r²SCAN+rVV10 gives a single Pt adatom on Cu(110) under 1.5% of biaxial compression a minimum adatom–Cu distance at the TS of the lowest-barrier hop of 2.37 angstrom, a Δz from the clean surface's topmost atom, at the saddle point of the hop with the lowest activation energy of 1.16 angstrom, a q_Bader at the saddle point of the easiest hop of -0.59 e and an absolute Hirshfeld spin moment of the adatom at the saddle point of the easiest hop of 0.00 Bohr magnetons.